Computed values

Q: What does LDA give for NiAs-type MgTe (space group P63/mmc) (+4.5% biaxial strain in the (0001) plane, other dimensions held)?
A: The effective mass of electrons is 0.26 m_0.

Q: What does HISS give for C4H12Si (space group Pnma)?
A: The effective mass of electrons is 0.61 m_0.

Q: What does LMBJ give for MgPb3S4 (space group Cmmm, No. 65) (remark: doubtful)?
A: The effective mass of electrons is 0.29 m_0.

Task: estimate the HSE06 result for platinum disulphide (space group P6_3mc, No. 186).
Answer: effective mass of electrons 0.33 m_0

Task: estimate the r²SCAN result for CdI2-type silicon(IV) sulfide (at 4 GPa).
Answer: effective mass of electrons 0.35 m_0

Task: estimate the HSE06 result for TiZrGe2O8 (space group I-4, No. 82) (-1.2% (001) biaxial strain) (remark: doubtful).
Answer: effective mass of electrons 7.99 m_0

Q: What does rev-vdW-DF2 give for POI3 (space group Pmn2_1, No. 31)?
A: The effective mass of electrons is 1.32 m_0.

Q: What does r2SCAN+rVV10 give for Pb2HfTiO6 (space group Fm-3m)?
A: The effective mass of electrons is 0.84 m_0.

Q: What does LDA give for Ge4SeTe3 (space group Cm) (remark: doubtful)?
A: The effective mass of electrons is 0.25 m_0.

Task: estimate the r²SCAN result for AlGaAs2 (space group R3m, No. 160).
Answer: effective mass of electrons 0.09 m_0

Task: estimate the r²SCAN result for Zn4PbSe5 (space group I-4m2, No. 119).
Answer: effective mass of electrons 0.52 m_0

Q: What does r2SCAN+rVV10 give for MnLaSbO6 (space group P312, No. 149)?
A: The effective mass of electrons is 1.31 m_0.